Simulation summary

| crystal | case | theory | remark | result |
|---|---|---|---|---|
| pristine GaN (101̄0) facet | surface Ga atom (bonded to 3 N, and to S of the adsorbate; 0.1 Å above the adsorbate-free surface's top heavy atom) beside reacted H2S (split into SH (on Ga) and H (on N)), adsorbed at an areal density of 1.01/nm² | PBEsol ΔSCF on r2SCAN+rVV10 geometries | its lab check passed, but had no case like this; other products may be lower | EB(Ga 2p3/2) − EB(substrate Ga 2p3/2) 0.38 eV |
| a-InGaZnO₄ functionalized with OH at 6.9 groups/nm² | surface Ga atom (bonded to 5 O; 4.4 Å below the adsorbate-free surface's top heavy atom) beside reacted SiMe3Cl (split into C3H9Si (on O) and Cl (on In)), adsorbed at an areal density of 0.86/nm² | HSE06 ΔSCF on r2SCAN+rVV10 geometries | its lab check passed, but had no case like this; one small patch, and a learned potential made the glass; the surface is metastable, as it has a lower form; other products may be lower | EB(Ga 2p3/2) − EB(substrate Ga 2p3/2) 0.35 eV |
| adsorbate-free Ir (111) facet | Ga atom (in C2H6Ga; bonded to 2 C, and to 3 Ir of the surface) of the adsorbed product of the step GaMe3 → GaMe2* + Me*, adsorbed at an areal density of 0.98/nm² | r2SCAN ΔSCF on r2SCAN+rVV10 geometries | not checked against measurements; the product may have lower forms | core-level Ga 2p3/2 binding-energy shift (relative to Ga bonded to 3 C in gaseous GaMe3, after adding the adsorbate-free surface's work function) -1.70 eV; initial-state part of the Ga 2p3/2 shift (relative to Ga bonded to 3 C in gaseous GaMe3, after adding the adsorbate-free surface's work function) 1.38 eV; final-state (screening) part of the Ga 2p3/2 shift (relative to Ga bonded to 3 C in gaseous GaMe3, after adding the adsorbate-free surface's work function) -3.08 eV |
| clean (010) surface of β-Ga₂O₃ | surface Ga atom (bonded to 3 O, and to Cl of the adsorbate; 0.1 Å above the adsorbate-free surface's top heavy atom; one of 2 alike) beside the adsorbed product of the step HfCl4 → HfCl3* + Cl*, adsorbed at an areal density of 0.73/nm² | r2SCAN ΔSCF on r2SCAN+rVV10 geometries | its lab check passed, but had no case like this; the surface is metastable, as it has a lower form; the product may have lower forms | EB(Ga 2p3/2) − EB(substrate Ga 2p3/2) 0.17 eV; Ga 2p3/2 CLS in the initial-state approximation, relative to the substrate peak 0.26 eV; final-state contribution to the Ga 2p3/2 core-level shift relative to the substrate peak -0.09 eV |
| pristine GaAs (110) facet | surface Ga atom (bonded to 3 As, and to O of the adsorbate; 0.5 Å below the adsorbate-free surface's top heavy atom; one of 2 alike) beside intact adsorbed MoO2Cl2, adsorbed at an areal density of 0.74/nm² | r2SCAN ΔSCF on r2SCAN+rVV10 geometries | its lab check passed, but had no case like this | EB(Ga 2p3/2) − EB(substrate Ga 2p3/2) 0.11 eV; Ga 2p3/2 CLS in the initial-state approximation, relative to the substrate peak -0.19 eV; final-state contribution to the Ga 2p3/2 core-level shift relative to the substrate peak 0.30 eV |
| α-cristobalite SiO₂(101) surface with 4.9 single silanol groups per nm² | Ga atom (in C2H8GaHfO3; bonded to 2 O and 2 C) of the adsorbed product of the step Hf-O-H* + GaMe3 → Hf-O-GaMe2* + CH4 (earlier: HfCl4 binds at O-H and loses Cl as HCl, then H2O replaces the grafted group's Cl with OH, releasing HCl (three times)), adsorbed at an areal density of 0.61/nm² | r2SCAN ΔSCF on r2SCAN+rVV10 geometries | not checked against measurements; the product may have lower forms | Ga 2p3/2 CLS (ref. Ga bound to 3 C in GaMe3 gas) -0.30 eV; initial-state part of the Ga 2p3/2 shift (relative to Ga bonded to 3 C in gaseous GaMe3) 0.23 eV; final-state (screening) part of the Ga 2p3/2 shift (relative to Ga bonded to 3 C in gaseous GaMe3) -0.53 eV |